Calculated properties

* tetragonal F5Na [I41/amd]: DFT-r2SCAN volume 12.9 A^3/atom
* tetragonal N (nitrogen) [P42/mnm], at 2 GPa: r²SCAN+D3(BJ) (remark: doubtful: two programs disagree under rVV10) volume 16.0 A^3/atom
* rhombohedral Ge5SSe3Te [R3m], at 8 GPa: DFT-PBEsol volume 19.7 A^3/atom
* V3Co [Pm-3n], +2% uniaxial strain along [110]: DFT-r2SCAN volume 12.4 A^3/atom
* tetragonal AlCu2GeY [I4mm], at 5 GPa: DFT-PBEsol volume 15.9 A^3/atom
* MAX-phase CGaTa2: PET-MAD-S 1.6 (machine-learned potential) volume 14.1 A^3/atom
* rhombohedral GaSeTeTl [R3m]: vdW-DF2 volume 35.7 A^3/atom
* tetragonal Br2Fe2O4Sr3 [I4/mmm]: DFT-PBEsol volume 17.0 A^3/atom
* rhombohedral Ir3Ru3V2 [R-3m]: DFT-PBEsol volume 13.4 A^3/atom
* L12 FePd3 [Pm-3m], spins alternating (001) planes: DFT-PBEsol volume 14.0 A^3/atom
* monoclinic CoInNi4 [Pm]: MACE-MPA-0 (machine-learned potential) volume 12.5 A^3/atom
* orthorhombic CdPbSn2Te4 [Cmmm]: DFT-PBEsol volume 30.3 A^3/atom
* Lu2Cu2SrPbTe6 [Amm2]: AM05 volume 27.6 A^3/atom
* AgInCdSiSe4 [I-4]: DFT-HSE06 volume 29.0 A^3/atom
* tetragonal CoGa2Ni [P4mm]: MACE-MPA-0 (machine-learned potential) volume 12.2 A^3/atom
* monoclinic Co2FePt5 [Cm]: DFT-r2SCAN volume 14.1 A^3/atom